Simulation summary

Crystal	Space group	System	Functional	Remark	VBM depth below vacuum [eV]
ordered In0.5Ga0.5N	-	(100) film, film thickness ca. 8 Å, Miller–Bravais indices {11-20} in the hexagonal parent, Al substitution at the outermost In positions	DFT-LDA	-	5.84
ZrS2Br2	-	sheet	WC	-	6.15
MnS2 (manganese disulfide)	No. 164	sheet, 3-layer stack	HSE06 hybrid DFT	-	6.05
AsP	No. 166	sheet, 1-layer slab	vdW-DF3-opt2	doubtful	5.82